Within r2SCAN-L, MgTi2O4 spinel (Fd-3m) (ε_[001] = +1%, uniaxial) is found to have a theoretical electronic band gap of 0.00 eV.

Within AM05, Li3Sc3Ag3Al2Ga (Imm2) (under biaxial strain of -1% in the (001) plane) is found to have a theoretical electronic band gap of 0.00 eV.

NaSe3 (Imm2) was studied in HSE06, where its theoretical electronic band gap equals 0.00 eV.

Within PBEsol, SrTiIrIn (F-43m) is found to have a theoretical electronic band gap of 0.44 eV.

Within HSE06, BaLa3 (P4/mmm) is found to have a theoretical electronic band gap of 0.00 eV.

Within r²SCAN, Ta2NbGe6 (C222) is found to have a theoretical electronic band gap of 0.00 eV.

Within PBEsol, Rb2K2Au4Se3S (Imm2) is found to have a theoretical electronic band gap of 1.72 eV.

Within HSE06, molybdenum trifluoride (R-3c) (remark: not the ground state) is found to have a theoretical electronic band gap of 3.29 eV.

Within TM, Mg3MoP4 (Pmn2_1) (ε_[100] = +0.5%, uniaxial) is found to have a theoretical electronic band gap of 0.82 eV.

Within WC, NaLiSrSe2 (P3m1) is found to have a theoretical electronic band gap of 2.66 eV.

Within HSE06, Rb2KInBr4 (P2/m) (ε_[001] = +1%, uniaxial) is found to have a theoretical electronic band gap of 3.90 eV.

Within HSE06, CaTiZnGa (F-43m) is found to have a theoretical electronic band gap of 0.00 eV.

C49 titanium disilicide (ε_biax = +2% in the (100) plane, all other strains zero) was studied in HSE06, where its theoretical electronic band gap equals 0.00 eV. In the lab, unstrained TiSi2 (C49, Cmcm) shows a band gap of 0 eV (metallic, no gap).

Within AM05, KLiMg2Bi2 (P4mm) is found to have a theoretical electronic band gap of 0.40 eV.

YSc5WO12 (P1) (under biaxial strain of -1% in the (001) plane) was studied in LDA, where its theoretical electronic band gap equals 3.22 eV.

Within vdW-DF2, HfAg3S4 (P-43m) is found to have a theoretical electronic band gap of 0.00 eV.

Rh4As4SeS3 (R3) was studied in evGW0@PBEsol, where its theoretical electronic band gap equals 1.79 eV.

Within evGW0@r2SCAN, BeCd3S2Se2 (R3m) (under biaxial strain of +0.5% in the (10-10) plane) is found to have a theoretical electronic band gap of 1.94 eV.

NiAu3 (P6_3/mmc) was studied in HSE06, where its theoretical electronic band gap equals 0.00 eV.

FeNbF6 (Fm-3m) was studied in LDA, where its theoretical electronic band gap equals 0.00 eV.

Within PBE0, CsRbCaH4 (I4mm) is found to have a theoretical electronic band gap of 4.96 eV.

RuCu2Al2 (P3m1) was studied in HSE06, where its theoretical electronic band gap equals 0.00 eV.

TlRbBi2S4 (C2) (fixed CsRbBi2S4 cell) was studied in HSE06, where its theoretical electronic band gap equals 2.25 eV.

Li2SiS3 (Cc) was studied in LC-ωPBE, where its theoretical electronic band gap equals 9.28 eV.